Computed values

HSEsol run on trigonal WTa2SiC4 [P3m1, No. 156] finished: calculated band gap = 0.00 eV
rSCAN run on cubic Pd2Si (dipalladium silicide) [Fm-3m, No. 225] finished: density of states within about 0.2 eV of the Fermi level = 0.566 states/eV per atom, mean Fermi velocity = 5.896 10⁵ m/s, energy relative to the P-62m structure = 75.41 meV/atom